Calculated properties

Task: estimate the r2SCAN+rVV10 result for As4 Mg2 Pb1 Si1 (I-4).
Answer: net magnetic moment μ 0.00 Bohr magnetons per atom

Q: What does HSE06 give for NaScTe2 (R-3m)?
A: The formation enthalpy is -1.39 eV/atom.

Task: estimate the r2SCAN+rVV10 result for Mo1 Ta1 Ti1 (Cm) (ISPIN = 1).
Answer: theoretical density 10.84 g/cc, energy of cohesion 6.49 eV/atom and DOS at the Fermi level 1.271 per eV per atom

Task: estimate the HSE06 result for CuAu-I Ga0.5Al0.5As.
Answer: maximum directional lattice thermal conductivity κ_lat at T = 300 K (BTE with HSE06 force constants) 44.95 W/m·K